Calculated properties

| compound | symmetry | system | method | remark | result |
|---|---|---|---|---|---|
| TaCo2 | Fd-3m | - | HSE12 | doubtful: the cells may be in different spin or electronic states, so their differences needn't come from the stated change | density of states within about 0.4 eV of the Fermi energy 0.617 states/eV per atom; spin polarization near the Fermi level 9.51 %; largest single-site spin moment (m_max) 1.937 Bohr magnetons |
| Ta2W3TiC6 | P4mm | vanadium-for-tantalum substitution (site 2 of 2), 1 in 8 | r2SCAN | - | density of states within about 0.4 eV of the Fermi energy 0.401 states/eV per atom |
| Nb2Mn3Ge | R-3m | neutral germanium-on-niobium antisite (Ge_Nb), 24-atom cell | mBEEF | - | density of states within about 0.4 eV of the Fermi energy 0.741 states/eV per atom; spin polarization near the Fermi level -16.84 %; largest single-site spin moment (m_max) 2.456 Bohr magnetons |
| Th5Pb3 | P63/mcm | - | BEEF-vdW | - | density of states within about 0.4 eV of the Fermi energy 1.065 states/eV per atom |
| Mg3RhAg | Cmcm | neutral Rh vacancy, 30-atom cell | SCAN+rVV10 | - | density of states within about 0.4 eV of the Fermi energy 0.367 states/eV per atom |
| La3Pd4Ge4 | C2/m | gallium-for-germanium substitution (Ga_Ge) (5-fold site), 1 in 12 | PBEsol | - | density of states within about 0.4 eV of the Fermi energy 0.655 states/eV per atom |
| Y3Co2Sn3 | P-1 | bismuth-for-tin substitution (Bi_Sn) (3-fold site), 1 in 12 | LDA | - | density of states within about 0.4 eV of the Fermi energy 0.700 states/eV per atom |
| Ba4IrS6 | R-3c | - | MN12-L | doubtful: the average over energy may be far from the value at the Fermi level itself, and can even change the other way | density of states within about 0.4 eV of the Fermi energy 0.586 states/eV per atom |
| Mg2La3Au3Sn | Amm2 | silver-for-magnesium substitution (Ag_Mg), 1 in 8 | r2SCAN | - | density of states within about 0.4 eV of the Fermi energy 0.610 states/eV per atom |
| TaW3S4Se4 | Pm | - | GAM | - | density of states within about 0.4 eV of the Fermi energy 0.287 states/eV per atom |
| Mg4As3 | I-43d | lead-for-magnesium substitution (Pb_Mg), 1 in 16 | r2SCAN | - | density of states within about 0.4 eV of the Fermi energy 0.473 states/eV per atom |
| cubic Laves phase NbCr2 | - | gallium-for-niobium substitution (Ga_Nb), 1 in 8 | r2SCAN+SOC | - | density of states within about 0.4 eV of the Fermi energy 0.796 states/eV per atom |